When SnCdLu [I4/mmm, tetragonal] is calculated with DFT (r2SCAN), the Bader volume averaged over Lu sites is 17.2 Å^3, the Bader volume averaged over Cd sites is 22.0 Å^3 and the Bader volume averaged over Sn sites is 33.5 Å^3.
We ran r²SCAN+rVV10 on ZrLa<sub>2</sub>Te<sub>5</sub> [Pnma, orthorhombic] and found that its Bader volume averaged over La sites is 22.9 Å^3, its Bader volume averaged over Zr sites is 15.3 Å^3 and its Bader volume averaged over Te sites is 37.0 Å^3.
We ran DFT (r2SCAN) on nepheline (Al<sub>4</sub>Na<sub>3</sub>KSi<sub>4</sub>O<sub>16</sub>) and found that its Bader volume averaged over K sites is 19.3 Å^3, its Bader volume averaged over Na sites is 9.2 Å^3, its Bader volume averaged over Al sites is 3.5 Å^3, its Bader volume averaged over Si sites is 2.7 Å^3 and its Bader volume averaged over O sites is 18.0 Å^3.
We ran DFT (r2SCAN) on Ni<sub>3</sub>Fe<sub>3</sub>B<sub>2</sub> [P2<sub>1</sub>, monoclinic] and found that its Bader volume averaged over Fe sites is 9.9 Å^3, its Bader volume averaged over Ni sites is 10.6 Å^3 and its Bader volume averaged over B sites is 7.8 Å^3.
When Nd<sub>2</sub>O<sub>3</sub> [P-3m1, trigonal] is calculated with DFT (r2SCAN), the Bader volume averaged over Nd sites is 16.8 Å^3 and the Bader volume averaged over O sites is 14.6 Å^3.
We ran DFT (r2SCAN) on PdRh<sub>2</sub>Fe [P4/mmm, tetragonal] and found that its Bader volume averaged over Fe sites is 9.8 Å^3, its Bader volume averaged over Rh sites is 15.2 Å^3 and its Bader volume averaged over Pd sites is 14.8 Å^3.
When Ta<sub>2</sub>HfSe<sub>6</sub> [C2/m, monoclinic] is calculated with r²SCAN+rVV10, the Bader volume averaged over Hf sites is 12.8 Å^3, the Bader volume averaged over Ta sites is 13.7 Å^3 and the Bader volume averaged over Se sites is 27.9 Å^3.
We ran DFT (r2SCAN) on Pd<sub>2</sub>SrBa [Pmc2<sub>1</sub>, orthorhombic] and found that its Bader volume averaged over Ba sites is 28.8 Å^3, its Bader volume averaged over Sr sites is 21.5 Å^3 and its Bader volume averaged over Pd sites is 32.6 Å^3.
We ran r²SCAN+rVV10 on AuCs<sub>6</sub>H<sub>3</sub>F<sub>2</sub> [C2/m, monoclinic] and found that its Bader volume averaged over Cs sites is 39.3 Å^3, its Bader volume averaged over Au sites is 43.2 Å^3, its Bader volume averaged over H sites is 20.3 Å^3 and its Bader volume averaged over F sites is 19.2 Å^3.
We ran DFT (r2SCAN) on TaCaGe<sub>3</sub> [P6<sub>3</sub>/mmc, hexagonal] and found that its Bader volume averaged over Ca sites is 14.0 Å^3, its Bader volume averaged over Ta sites is 16.4 Å^3 and its Bader volume averaged over Ge sites is 23.6 Å^3.
When ScPd8Sb2 [C2/m] is calculated with DFT (r2SCAN), the Bader volume averaged over Sc sites is 10.1 Å^3, the Bader volume averaged over Pd sites is 17.2 Å^3 and the Bader volume averaged over Sb sites is 17.8 Å^3.
We ran DFT (r2SCAN) on RuCrVTa [F-43m, cubic] and found that its Bader volume averaged over Ta sites is 14.1 Å^3, its Bader volume averaged over V sites is 10.2 Å^3, its Bader volume averaged over Cr sites is 12.7 Å^3 and its Bader volume averaged over Ru sites is 19.1 Å^3.
When Ga<sub>6</sub>Mg<sub>5</sub> [Cmmm, orthorhombic] is calculated with DFT (r2SCAN), the Bader volume averaged over Mg sites is 7.4 Å^3 and the Bader volume averaged over Ga sites is 29.9 Å^3.
We ran DFT (r2SCAN) on IrRhYB<sub>2</sub> [I-4m2, tetragonal] and found that its Bader volume averaged over Y sites is 14.2 Å^3, its Bader volume averaged over Rh sites is 16.1 Å^3, its Bader volume averaged over Ir sites is 18.6 Å^3 and its Bader volume averaged over B sites is 10.3 Å^3.
We ran DFT (r2SCAN) on La2IrSn2 [C2/m] and found that its Bader volume averaged over La sites is 24.4 Å^3, its Bader volume averaged over Ir sites is 28.8 Å^3 and its Bader volume averaged over Sn sites is 32.2 Å^3.
We ran DFT (r2SCAN) on Al<sub>5</sub>CuCo<sub>2</sub>Ti<sub>2</sub> [P4/mbm, tetragonal] and found that its Bader volume averaged over Ti sites is 11.0 Å^3, its Bader volume averaged over Co sites is 24.0 Å^3, its Bader volume averaged over Cu sites is 16.9 Å^3 and its Bader volume averaged over Al sites is 10.7 Å^3.
We ran DFT (r2SCAN) on Ag9Au2Sn [P4/mmm] and found that its Bader volume averaged over Ag sites is 17.1 Å^3, its Bader volume averaged over Au sites is 20.1 Å^3 and its Bader volume averaged over Sn sites is 20.1 Å^3.
When GaScGe<sub>2</sub> [I4/mmm, tetragonal] is calculated with DFT (r2SCAN), the Bader volume averaged over Sc sites is 11.3 Å^3, the Bader volume averaged over Ga sites is 18.0 Å^3 and the Bader volume averaged over Ge sites is 20.6 Å^3.
We ran DFT (r2SCAN) on Cu<sub>2</sub>ZrSc [Cmcm, orthorhombic] and found that its Bader volume averaged over Sc sites is 11.9 Å^3, its Bader volume averaged over Zr sites is 16.3 Å^3 and its Bader volume averaged over Cu sites is 20.3 Å^3.
We ran r²SCAN+rVV10 on Sr<sub>2</sub>SiSe<sub>4</sub> [Ama2, orthorhombic] and found that its Bader volume averaged over Sr sites is 20.1 Å^3, its Bader volume averaged over Si sites is 8.2 Å^3 and its Bader volume averaged over Se sites is 37.3 Å^3.
When Zn<sub>4</sub>Pd<sub>4</sub>La<sub>3</sub> [Immm, orthorhombic] is calculated with DFT (r2SCAN), the Bader volume averaged over La sites is 21.8 Å^3, the Bader volume averaged over Pd sites is 23.6 Å^3 and the Bader volume averaged over Zn sites is 16.3 Å^3.
We ran DFT (r2SCAN) on In<sub>9</sub>Ni<sub>4</sub>Mg<sub>11</sub> [Cmmm, orthorhombic] and found that its Bader volume averaged over Mg sites is 7.2 Å^3, its Bader volume averaged over Ni sites is 25.5 Å^3 and its Bader volume averaged over In sites is 33.2 Å^3.
We ran r²SCAN+U on FeCdCaF<sub>6</sub> [P4<sub>2</sub>nm, tetragonal] and found that its Bader volume averaged over Ca sites is 11.8 Å^3, its Bader volume averaged over Cd sites is 14.6 Å^3, its Bader volume averaged over Fe sites is 10.0 Å^3 and its Bader volume averaged over F sites is 15.5 Å^3.
We ran r²SCAN+rVV10 on Bi<sub>4</sub>CaS<sub>7</sub> [Cm, monoclinic] and found that its Bader volume averaged over Ca sites is 13.3 Å^3, its Bader volume averaged over Bi sites is 22.7 Å^3 and its Bader volume averaged over S sites is 29.1 Å^3.